Compound  Symmetry  Case  Theory  Remark  Result
bare Mo(110) surface  -  reaction [C4H9O3P]H* + HfCl4 → [C4H9O3P]HfCl3* + HCl at a full inhibitor layer of butylphosphonic acid (bound by BuPO3H2 → PC4H10O3* + ½ H2; 5.9 per nm²), less one molecule per cell,, in-plane cell area 1.54 nm²  r²SCAN+rVV10  not checked against measurements; the reference layer relaxed to a lower form  reaction energy (from the separated reactants to the separated products) 1.72 eV
the aqueous half-reaction [Fe(OH)(H2O)5]²⁺ + e⁻ ⇌ [Fe(OH)(H2O)5]⁺  -  -  PBE0-D3(BJ)/SMD//B3LYP-D4 with no outer waters and a literature proton hydration energy  the same calculation in ωB97M-V/SMD missed its lab check; the method's mean absolute error on like measurements is 0.38 V  standard reduction potential vs SHE 0.75 V
fluorinated (-111)-oriented slab of monoclinic HfO2 with 18.3 × 10¹⁴ fluorine atoms per cm²  -  reaction HfBr2* + F* + SiBr4(g) → HfBr3* + SiFBr3(g) at a top Hf atom (originally bonded to already come out onto the surface, 6.3 Å from its site, and has 6 F), 1.31 nm² cell of a rebuilt version of the surface  rev-vdW-DF2//r²SCAN+rVV10  not checked against measurements; the surface has many rebuilt forms, and lower ones may exist; the surface is metastable, as it has a lower form  reaction energy of the ligand's uptake -0.19 eV
the gas-phase dissociative ionization e⁻ + Ni(allyl) → Ni + allyl⁺ + 2 e⁻  -  -  CCSD(T)//ωB97X-D3(BJ)  not checked against measurements  thermochemical threshold energy at 0 K 10.40 eV
rutile cell of 8 TiO2 formula units in which 1 Ga and 1 Ta occupy Ti sites  -  lowest-energy arrangement identified, zero stress, space group Cm (No. 8), axes of the ideal rutile cell with a ≤ b  r²SCAN+rVV10  not checked against measurements; the cell is polar, so this may be a frozen ferroelectric's response; undoped rutile TiO2 comes out much too soft; includes local shifts around the defects  ionic polarization from formal charges 6.0 μC/cm²
4H-SiC (P63mc) with Sb on 6.25% of the C sites (3.0×10²¹ cm⁻³)  -  periodic array of neutral dopants, site beside 4 Si (hexagonal), at the undoped r2SCAN lattice, site symmetry 3m, no spin-orbit coupling  TASK on r²SCAN geometries  not checked against measurements; another form is close in energy, and other methods may prefer it; the valence band edge is ill-defined  computed mean energy of the lowest majority-spin impurity band in the gap (above the valence band edge) 0.19 eV; computed bottom of the lowest majority-spin impurity band in the gap (above the valence band edge) -0.24 eV; computed top of the lowest majority-spin impurity band in the gap (above the valence band edge) 0.98 eV; filling of the lowest majority-spin impurity band in the gap 100 %; share on Sb of the lowest majority-spin impurity band in the gap 35 %; share on Sb's neighbors of the lowest majority-spin impurity band in the gap 16 %
rhodium aluminide (RhAl)  Pm-3m  freestanding 1.12-nm-thick (111)-oriented thin film, 13-layer slab, Al-terminated on both sides  DFT-r2SCAN  this method missed its lab check on elements' work functions  work function 4.63 eV
zincblende SiGe  F-43m  Rh(Si), atomically ordered alloy, global-minimum geometry for each charge state q  DFT-HSE06  the same atoms are lower as another defect; not checked against measurements  transition level above valence band (+1/0) 0.50 eV; pressure coefficient of the transition level's height above the valence band (+1/0) -2 meV/GPa; pressure coefficient of the transition level's depth below the conduction band (+1/0) -16 meV/GPa
monoclinic hafnium oxide  P21/c  Sc(Hf), total spin moment of 1 μB in the 0 charge state and 0 μB in the -1 charge state  HISS  the same atoms are lower as another defect; the host also self-traps holes; such values missed their lab check  vertical photoionization energy (hole release from charge 0) 2.58 eV
amorphous SiO2 surface bearing 4.1 OH groups per nm²  -  reaction O-[C8H11O2Si]* + HfCp(NMe2)3 → O-Hf(C5H5)(NMe2)2* + [C8H11O2Si]NMe2 (HfCp(NMe2)3 = (cyclopentadienyl)tris(dimethylamido)hafnium) at a full inhibitor layer of trimethoxy(phenyl)silane (bound by SiPh(OMe)3 + H* → SiC8H11O2* + CH4O; 2.1 per nm²), less one molecule per cell,, in-plane cell area 1.45 nm²  r²SCAN+rVV10  an unconfirmed saddle; one patch of a glass that a learned potential made; the reference layer relaxed to a lower form; the slab has a lower form  Bader charge of the reacting O atom at the transition state -1.58 e; Bader charge of the reacting Si atom at the transition state 3.17 e; Bader charge of the reacting Hf atom at the transition state 2.40 e; Bader charge of the reacting N atom at the transition state -1.45 e
carbon (C)  Fd-3m  Mg(C), charge -2, atom: C with 3 C at 1.48 Å and 1 Mg at 1.83 Å, 1.8 Å from the defect  PBEsol ΔSCF on r²SCAN geometries  such values missed their lab check  core-level C 1s binding-energy shift (relative to the perfect crystal) -4.60 eV
the aqueous conversion of [Co(C2H2N3)(H2O)5]⁺ (octahedral, quartet, ligand bound by 1 ring N) to [Co(C2H2N3)(H2O)4]⁺ (trigonal bipyramidal, quartet, ligand bound by 1 ring N)  -  balanced by liquid water; ligand, in any protonation state: 1,2,4-triazole  LC-ωPBE-D3(BJ)/SMD//B3LYP-D4 with no outer waters  not checked against measurements  standard Gibbs energy change at 25 °C 7.8 kJ/mol
isolated Fe⁰–Rb⁰ atom pair  -  lowest state identified, negative values mean the rubidium end is negative  scalar-relativistic r²SCAN  -  dipole moment (0.6 Å apart) -2.48 D; dipole moment (0.7 Å apart) -3.32 D; dipole moment (0.8 Å apart) 2.04 D; dipole moment (0.9 Å apart) 0.46 D; dipole moment (1 Å apart) -0.22 D; dipole moment (1.1 Å apart) -0.58 D
W in place of one Rh atom in the top plane of the Rh(100) surface  -  -  BEEF-vdW on rescaled rev-vdW-DF2 geometries  the same calculation in rev-vdW-DF2 missed its lab check on pure metals  substitution energy (W taken from solid W, Rh returned to solid Rh) 0.05 eV; segregation energy (from the like site 3.7 Å deep, negative if this site is favored) 0.87 eV
reaction MoCl* + H* → Mo* + HCl* on Si-terminated hexagonal MoSi2(10-11)  -  -  rev-vdW-DF2  the saddle is mainly another motion than the bond's breaking  Mo-Cl distance in the transition state (breaking bond) 4.77 Å; Cl-H distance in the transition state (forming bond) 1.31 Å; magnitude of the transition state's imaginary frequency (rigid slab) 111 cm-1; net Bader charge on the adsorbate in the transition state -0.03 e; zero-point correction to the forward barrier -0.03 eV
GaN(0001) with 75% of the surface Ga atoms terminated by OH and 25% by H2O, after replacement of 1.0 OH/nm² with Br  -  1.05 nm² slab cell  r²SCAN+rVV10  from a provisional projection; the polar slab has an unscreened field; the starting surface has a lower form  mean ICOHP of the intact back bonds to N before the modification (surface Ga bonded to 1 Br of the added atoms) -5.61 eV; mean ICOHP of the intact back bonds to N after the modification (surface Ga bonded to 1 Br of the added atoms) -5.64 eV
gaseous SnMe2(OMe)2  -  name: dimethoxodimethyltin  ωB97M-V//ωB97X-D3(BJ)  -  Sn 5p share of the extra electron's orbital in the relaxed anion 40 %; O 2p share of the extra electron's orbital in the relaxed anion 22 %; Sn 5s share of the extra electron's orbital in the relaxed anion 21 %; C 2p share of the extra electron's orbital in the relaxed anion 6 %; H 1s share of the extra electron's orbital in the relaxed anion 4 %; share of the extra electron's orbital in the relaxed anion that lies outside the free atoms' occupied shells 4 %
bare Ta(110)  -  ordered monolayer of the thiol C2H6S (R-SH → RS* + ½ H2, R = ethyl)  r²SCAN+rVV10 on rev-vdW-DF2 geometries  not checked against measurements; a small difference, which magnifies errors  reaction energy per added molecule (on going from 3.72 to 4.35 per nm², negative if favourable) -2.5 eV; reaction energy per added molecule (on going from 4.35 to 5.21 per nm², negative if favourable) -2.3 eV
amorphous Si3N4 with 4.3 NH2 and 4.3 NH per nm²  -  reaction N-H* + MoCl5 → N-MoCl4* + HCl at a full inhibitor layer of benzotriazole (bound by benzotriazole + NH2* → C6H4N3* + NH3; 3.4 per nm²), less one molecule per cell,, 1.16 nm² cell  optB88-vdW//r²SCAN+rVV10  not checked against measurements; from a constrained structure, not a true saddle; its edge-sharing tetrahedra may be unusually reactive; one patch of a glass that a learned potential made; the products lie above the transition state; the slab has a lower form  transition-state energy (relative to the separated reactants) -0.96 eV; shift of the transition-state energy by the inhibitor (inhibited less uninhibited surface, each at its best site) 0.06 eV
NH3-induced Si–H bond breaking in the silicon model cluster SiH(SiH3)2–H in water  -  reactants plus 3 explicit H2O, etchant conc. 1 M, direct non-adduct route  PBE0-D3(BJ)/SMD//B3LYP-D4  this method missed its lab check; in ωB97M-V/SMD it lies below a neighboring minimum, so is no barrier from that side  Gibbs energy of the second transition state relative to the separated reactants (H transfer, 25 °C) 139.7 kJ/mol
Al3Ni  Pnma  V(Al)  DFT-PBEsol  the same calculation in r2SCAN missed its lab check on diffusion in compounds  migration barrier counted from the lowest metastable state on its path (along c) 0.33 eV
breaking of the In-N bond in a cluster model of InN, In(OH)2(H2O)-NH2, on reaction with HCl in the aqueous phase  -  via initial addition of the incoming ligand to the metal, 1 M etchant as a preformed complex, 3 added explicit waters  ωB97M-V/C-PCM//B3LYP-D4  this method missed its lab check; the change with temperature is unreliable; the metal has fewer neighbors than in many solids, so may react far more easily than its film; the metal may hold too few waters; ωB97M-V's barriers on metals are below measured ones  log10 of the Eyring rate per bond in s⁻¹ (80 °C, 1 mol/L of preassociated etchant) 5.6
amorphous SiO2 on β-Ga2O3(010)  -  mean line of the regular O atoms inside the amorphous SiO2 in a stack  r²SCAN ΔSCF on HSE06 geometries  one small model of the interface; includes this model's interface dipole  core-level O 1s binding energy (from the valence band maximum of β-Ga2O3, calibrated to one measured line) 529.78 eV
dissociative electron capture by gaseous WOCl4(OH2) to give WCl4(OH2) + O⁻  -  -  ωB97M-V//ωB97X-D3(BJ)  not checked against measurements  thermochemical threshold energy at 0 K 4.25 eV